DFT results

barium palladium oxide (BaPdO3) in No. 194 by DFT (r2SCAN) (remark: doubtful) → orientationally averaged effective hole mass (harmonic average) 2.909 m_0
BeMgSi2As4 in No. 82 by DFT (LDA) → orientationally averaged effective hole mass (harmonic average) 0.252 m_0